Computed values

Compound & System & Method & Remark & ΔEB(O 1s, initial state) with respect to the pristine-film O average [eV] & Defect-induced initial-state shift in the O 1s binding energy of the same atom [eV] \\
\hline
InGaZnO₄ in the amorphous state & O atom (bonded to 1 In and 2 Ga; 2.61 Å from the defect) at an O vacancy holding one H (charge +1; as H on metal; the missing O was bonded to 2 In, 1 Ga and 1 Zn; nearest metals In at 2.0 Å, Zn at 2.1 Å, Ga at 2.2 Å, In at 2.8 Å and Zn at 3.2 Å) & r²SCAN & not checked against measurements; a learned potential made the glass; without the cell's charged background, about 0.2 eV higher per unit of positive charge; with the core hole its sign may differ & -0.14 & 0.41 \\